Computed values

- Si(111) with a single hydrogen atom chemisorbed on each first-layer silicon atom, etch step (*Si)3Si• + SF4(g) → (*Si)3SiF + SF3(g) (the dangling bond taking F from SF4), cell area 1.15 nm²: r2SCAN+rVV10 change Δp in the outward component of the cell's electric dipole moment from the starting surface to the activated complex -0.36 e Å, transition-state Hirshfeld charge of the reacting silicon atom 0.09 e, transition-state Hirshfeld charge of the reacting sulfur atom 0.42 e, transition-state Hirshfeld charge of the reacting fluorine atom -0.16 e